DFT results

## H interstitial defect near the Al2O3–Al0.25Ga0.75N(0001) interface, amorphous Al2O3 side of interface 1, 1.2 Å in, Al0.25Ga0.75N Ga face (0001), bonds to 1 O when q = +1, to 1 Al when q = -1
TASK results
remark: one site in one model; shallow levels aren't counted; its depth differs with its charge
stable charge state at the VBM of Al0.25Ga0.75N: 1 e
stable charge q at the Al0.25Ga0.75N conduction-band edge Fermi level position: -1 e

## near-interface V_N, Si3N4 on the polar faces of Al0.25Ga0.75N, 5.8 Å into the Al0.25Ga0.75N from interface 2 (N-face (000-1) Al0.25Ga0.75N against Si3N4), site bonded to 2 Al + 2 Ga
TASK results
remark: one site in one model; shallow levels aren't counted
stable charge state at the VBM of Al0.25Ga0.75N: 3 e
stable charge q at the Al0.25Ga0.75N conduction-band edge Fermi level position: 0.00 e